r2SCAN predicts that HfAg3F7 (Cm, #8) has a powder SHG coefficient of 1.40 pm/V, a largest nonlinear optical coefficient d with fundamental and second harmonic polarised in the same direction of 2.94 pm/V and a Miller's rule coefficient Δ of 0.200 pm/V.
r2SCAN predicts that LiGe2N3 (Cmc2_1, #36) has a powder SHG coefficient of 3.39 pm/V, a largest nonlinear optical coefficient d with fundamental and second harmonic polarised in the same direction of 4.69 pm/V and a Miller's rule coefficient Δ of 0.061 pm/V.